First-principles data

BeZnSe$_{2}$ in Cm, no. 8, neutral point defect V$_{Be}$ (site 2 of 2), 32-atom cell, μ$_{i}$ = μ$_{i}$(pure element) / r²SCAN / defect formation energy: 3.8 eV